Simulation summary

Crystal	Symmetry	Method	Result
CsNpSnSe3	No. 11	r²SCAN+rVV10	hole effective mass along the b axis 0.31 mₑ; m_h* at 15° from [101] 27 mₑ
AgPd2S3	No. 164	r²SCAN	m_h* (ab plane) 0.70 mₑ; effective mass of holes in the c direction 0.99 mₑ
Na3PrAc2Te6	No. 12	r²SCAN+rVV10	m_h* at 20° from [10−1] 0.46 mₑ; hole effective mass along the b axis 1.9 mₑ; m_h* at 21° from [101] 1.9 mₑ
Li2BiNpSe4	No. 10	r²SCAN	hole effective mass along the b axis 0.22 mₑ; m_h* at 7° from [101] 3.1 mₑ; m_h* at 6° from [10−1] 16 mₑ
ordered Hf0.5Zr0.5O2	No. 14	r²SCAN	hole effective mass m_h* at 33° from [100] 1.9 mₑ; hole effective mass along the b axis 1.9 mₑ; hole effective mass at 33° from the c* axis 2.2 mₑ
Sr2IF3	No. 12	r²SCAN	hole effective mass along the b axis 0.51 mₑ; effective mass of holes in the a direction 1.6 mₑ
borcarite (Ca4Mg[B4O6(OH)6](CO3)2)	-	r²SCAN+rVV10	hole effective mass along the b axis 4.3 mₑ; hole effective mass at 2° from the c axis 4.8 mₑ
C30H28B2N2O4	P-1	r²SCAN+rVV10	m_h* at 7° from [011] 4.5 mₑ; m_h* at 5° from [01−1] 17 mₑ
NpCCl	No. 12	r²SCAN+rVV10	hole effective mass along the b axis 1.4 mₑ; m_h* (12° from a*) 4.5 mₑ; hole effective mass at 12° from the c axis 20 mₑ
Na3Pb2PaTe6	C2/m	r²SCAN+rVV10	effective mass of holes in the a direction 0.36 mₑ; hole effective mass along the b axis 0.61 mₑ; out-of-plane hole effective mass (⊥ ab) 1.8 mₑ
Cs2RbK3Br6	No. 12	r²SCAN+rVV10	hole effective mass m_h* at 5° from [100] 3.4 mₑ; hole effective mass along the b axis 3.8 mₑ; hole effective mass at 5° from the c* axis 3.8 mₑ
SrPdF6	No. 166	r²SCAN	m_h* (ab plane) 4.1 mₑ; effective mass of holes in the c direction 12 mₑ
Fr2NbOCl5	No. 107	r²SCAN+rVV10	m_h* (ab plane) 2.9 mₑ; effective mass of holes in the c direction 3.9 mₑ
MgNbVO6	No. 102	r²SCAN	m_h* (ab plane) 1.9 mₑ; effective mass of holes in the c direction 3.0 mₑ
Mn2NbV3O12	No. 6	r²SCAN+U	m_h* (4° from a*) 0.86 mₑ; hole effective mass at 4° from the c axis 1.3 mₑ; hole effective mass along the b axis 8.5 mₑ
Sr2SBr2	No. 164	r²SCAN+rVV10	m_h* (ab plane) 2.0 mₑ; effective mass of holes in the c direction 0.84 mₑ
Ca2CdN2	No. 139	r²SCAN	m_h* (ab plane) 0.76 mₑ; effective mass of holes in the c direction 4.2 mₑ
T1-phase NaNbO3	Cmcm	r²SCAN	hole effective mass along the b axis 1.3 mₑ; effective mass of holes in the c direction 1.3 mₑ; effective mass of holes in the a direction 39 mₑ
C20H19NO4S	No. 1	r²SCAN+rVV10	hole effective mass m_h* at 3° from [100] 2.9 mₑ; hole effective mass along the b axis 7.4 mₑ
FrSr2AtO6	No. 146	r²SCAN	m_h* (ab plane) 13 mₑ; effective mass of holes in the c direction 22 mₑ
La2MgO4	No. 139	r²SCAN	m_h* (ab plane) 7.0 mₑ; effective mass of holes in the c direction 0.81 mₑ
BaLaAgSe3	No. 62	r²SCAN+rVV10	effective mass of holes in the c direction 0.53 mₑ; hole effective mass along the b axis 1.2 mₑ; effective mass of holes in the a direction 1.4 mₑ
KNaCdO2	No. 15	r²SCAN	hole effective mass at 11° from the c axis 1.5 mₑ; m_h* (11° from a*) 2.3 mₑ; hole effective mass along the b axis 4.5 mₑ
Bi2Cu2O2TeS	No. 99	r²SCAN	m_h* (ab plane) 0.36 mₑ; effective mass of holes in the c direction 18 mₑ